Simulation summary

r²SCAN gives the orthorhombic Pd2SiTm(110) surface in Pnma an electron work function of 4.19 eV.

HSE predicts that tetragonal ordered Mg0.5Hg0.25Cd0.25Se in I-42m has a V/N of 27.7 Å3/atom.

GGA-PBEsol predicts that Hf2IrN2 in I4/mmm has a ρ_calc of 15.79 g/cc, a formation energy with respect to competing phases of 18 meV per atom and a DOS(EF) of 0.31 per eV per atom.

HSE gives TaBO4 in I41/amd a formation energy of -2.80 eV/atom.